DFT results

Rb2OsF6 in P-3m1 by DFT (r2SCAN) → average net Bader charge per Rb atom 0.93 e, average net Bader charge per Os atom 2.31 e, average net Bader charge per F atom -0.69 e
Sr4CoMn2O9 in P1 by r²SCAN+U → average net Bader charge per Sr atom 1.61 e, average net Bader charge per Co atom 1.29 e, average net Bader charge per Mn atom 1.94 e, average net Bader charge per O atom -1.29 e
thallium indium uranium iodide TlIn2UI6 in R3 by r²SCAN+U → average net Bader charge per Tl atom 0.64 e, average net Bader charge per In atom 0.67 e, average net Bader charge per U atom 1.88 e, average net Bader charge per I atom -0.64 e
Sr5Pd2 intermetallic in C2/c by DFT (r2SCAN) → average net Bader charge per Sr atom 1.00 e, average net Bader charge per Pd atom -2.50 e
Rb2Sb2Se6Sn in P-3 by r²SCAN+rVV10 → average net Bader charge per Rb atom 0.81 e, average net Bader charge per Sn atom 1.41 e, average net Bader charge per Sb atom 0.91 e, average net Bader charge per Se atom -0.81 e
Ca3CuGa3 intermetallic in C2/m by DFT (r2SCAN) → average net Bader charge per Ca atom 1.34 e, average net Bader charge per Cu atom -0.74 e, average net Bader charge per Ga atom -1.10 e
CsIn2Bi2 in I4/mmm by r²SCAN+rVV10 → average net Bader charge per Cs atom 0.74 e, average net Bader charge per In atom 0.24 e, average net Bader charge per Bi atom -0.61 e
Tl2PdI2Cl4 in C2/m by r²SCAN+rVV10 → average net Bader charge per Tl atom 0.74 e, average net Bader charge per Pd atom 0.68 e, average net Bader charge per I atom -0.05 e, average net Bader charge per Cl atom -0.52 e
YNi3Be2 in P6/mmm by DFT (r2SCAN) → average net Bader charge per Y atom 1.68 e, average net Bader charge per Ni atom -1.49 e, average net Bader charge per Be atom 1.39 e
strontium iron oxide Sr2Fe2O5 in Pbam by r²SCAN+U → average net Bader charge per Sr atom 1.60 e, average net Bader charge per Fe atom 1.78 e, average net Bader charge per O atom -1.36 e
sodium neodymium gallium sulfide NaNdGa4S8 in Fddd by DFT (r2SCAN) → average net Bader charge per Na atom 0.89 e, average net Bader charge per Nd atom 2.03 e, average net Bader charge per Ga atom 1.32 e, average net Bader charge per S atom -1.03 e
francium rubidium hydride Fr5RbH6 in C2/m by r²SCAN+rVV10 → average net Bader charge per Fr atom 0.75 e, average net Bader charge per Rb atom 0.79 e, average net Bader charge per H atom -0.76 e
RbLa2AuS4 in Cmcm by r²SCAN+rVV10 → average net Bader charge per Rb atom 0.82 e, average net Bader charge per La atom 1.90 e, average net Bader charge per Au atom -0.02 e, average net Bader charge per S atom -1.15 e
Pd7Ge2Sb in I4/mmm by DFT (r2SCAN) → average net Bader charge per Pd atom -0.22 e, average net Bader charge per Ge atom 0.51 e, average net Bader charge per Sb atom 0.53 e
Br2Cl6MgSn3 in C2/m by r²SCAN+rVV10 → average net Bader charge per Mg atom 1.74 e, average net Bader charge per Sn atom 1.30 e, average net Bader charge per Br atom -0.59 e, average net Bader charge per Cl atom -0.75 e
MoPd4Pt4 in I4/mmm by DFT (r2SCAN) → average net Bader charge per Mo atom 1.31 e, average net Bader charge per Pd atom -0.01 e, average net Bader charge per Pt atom -0.32 e